First-principles data

Task: estimate the vdW-DF result for a neutral vacant Mg site (site 2 of 2) in Mg3Zn4O7 (space group C2, monoclinic) (28-atom cell, chemical potentials of the pure elements) (remark: doubtful: it includes the strain energy of another functional's geometry).
Answer: defect formation enthalpy ΔH_f 8.44 eV

Q: What does r2SCAN meta-GGA give for a neutral vacant Tl site (5-fold site) in Tl2Se2O5 (space group P1, triclinic) (27-atom cell, chemical potentials of the pure elements)?
A: The defect formation enthalpy ΔH_f is 2.44 eV.

Q: What does HSE06 hybrid DFT give for a neutral native Te interstitial in AuAsTe4 (space group C2/m, monoclinic) (36-atom cell, chemical potentials of the pure elements) (remark: doubtful: it includes the strain energy of another functional's geometry)?
A: The defect formation enthalpy ΔH_f is 1.61 eV.

Q: What does vdW-DF-cx give for a neutral vacant Nb site in Ti2NbGe2 (space group P4/mbm, tetragonal) (40-atom cell, chemical potentials of the pure elements) (remark: doubtful: it includes the strain energy of another functional's geometry)?
A: The defect formation enthalpy ΔH_f is 2.99 eV.

Task: estimate the HSE06 hybrid DFT result for a neutral vacant Ti site (site 2 of 2) in Ti3CrC4 (space group R-3m, rhombohedral) (32-atom cell, chemical potentials of the pure elements) (remark: doubtful: it includes the strain energy of another functional's geometry).
Answer: defect formation enthalpy ΔH_f 10.00 eV

Q: What does optB88-vdW give for a neutral Mo-on-Nb antisite defect (site 2 of 2) in TaNb2MoS8 (space group Pmm2, orthorhombic) (24-atom cell, chemical potentials of the pure elements) (remark: doubtful: it includes the strain energy of another functional's geometry)?
A: The defect formation enthalpy ΔH_f is 0.52 eV.

Task: estimate the r2SCAN+SOC result for a neutral N interstitial in ZrTa2Nb3 (space group P4/mmm) (24-atom cell, from the pure elements) (remark: doubtful: it includes the strain energy of another functional's geometry).
Answer: defect formation enthalpy ΔH_f -3.68 eV

Task: estimate the HSE06 hybrid DFT result for a neutral vacant La site in LaGe5 (space group Immm, orthorhombic) (24-atom simulation cell, Ge-rich chemical potentials) (remark: doubtful: it includes the strain energy of another functional's geometry).
Answer: defect formation enthalpy ΔH_f 2.99 eV

Q: What does DFT (PBEsol) give for a neutral vacant Y site (site 2 of 2) in Y2Sc5InN8 (space group P4/mmm, tetragonal) (32-atom cell, chemical potentials of the pure elements)?
A: The defect formation enthalpy ΔH_f is 9.07 eV.

Task: estimate the r2SCAN meta-GGA result for a neutral vacant Li site (6-fold site) in ordered K0.4Li0.6I (space group C2/m, monoclinic) (30-atom cell, chemical potentials of the pure elements).
Answer: defect formation enthalpy ΔH_f 3.74 eV

Task: estimate the DFT (PBEsol) result for a neutral native Zn interstitial in NiZnGa (space group Pmmm, orthorhombic) (36-atom cell, chemical potentials of the pure elements).
Answer: defect formation enthalpy ΔH_f 0.40 eV

Task: estimate the HSE06 hybrid DFT result for a neutral interstitial Cu atom in CaMgF4 (space group C2/c, monoclinic) (24-atom cell, chemical potentials of the pure elements) (remark: doubtful: it includes the strain energy of another functional's geometry).
Answer: defect formation enthalpy ΔH_f 5.16 eV